{"formula": "Nb5ZrN6", "sg": "R32", "case": "at p = 1.5 GPa", "xc": "DFT-r2SCAN", "mean atomic volume [Å³/atom]": 11.0}
{"formula": "tetragonal HfO2", "case": "at p = 8 GPa", "xc": "DFT-r2SCAN", "theoretical E_gap [eV]": 4.69, "experimental value": "HfO2 (amorphous) at ambient pressure: band gap = 5.7 eV (electron energy loss spectroscopy)"}
{"formula": "wurtzite InP", "sg": "P6_3mc", "xc": "DFT (LDA)", "C33 [GPa]": 140.4, "C44 [GPa]": 27.97, "Hill-averaged Poisson ratio": 0.296, "calculated Vickers hardness (empirical relation) [GPa]": 5.125, "longitudinal wave velocity of the polycrystalline aggregate [km/s]": 4.878, "speed of sound (shear waves, polycrystal) [km/s]": 2.627, "experimental value": "InP (F-43m): microindentation hardness = 4.1 GPa, longitudinal speed of sound = 5.16 km/s; InP (zincblende, F-43m): Poisson's ratio = 0.369 (300 K, stress and strain within {111} plane; derived from measured elastic constants, ultrasonic wave velocity), transverse speed of sound = 3.103 km/s (300 K, one of two shear modes)"}
{"formula": "GeSe", "case": "sheet, -1% biaxial strain in its plane", "xc": "DFT-PBEsol", "E_vac − E_VBM [eV]": 4.12}
{"formula": "Be2Na2AsSb", "sg": "P-6m2", "xc": "DFT-PBEsol", "θD from the mean sound velocity [K]": 345.1}
{"formula": "NbOI2", "sg": "C2", "case": "under uniaxial strain of -2% in the [001] direction", "xc": "r²SCAN+rVV10", "mean atomic volume [Å³/atom]": 26.9}
{"formula": "Sc3InO6", "sg": "R-3", "xc": "DFT-PBE", "remark": "doubtful", "hole effective mass mh* harmonically averaged over directions [mₑ]": 1.732}
{"formula": "rock-salt NaF", "sg": "Fm-3m", "case": "-1% biaxial strain in the (111) plane", "xc": "GW (G0W0@PBE)", "theoretical E_gap [eV]": 10.49, "experimental value": "unstrained NaF (Fm-3m): band gap = 11.5 eV (approximate value)"}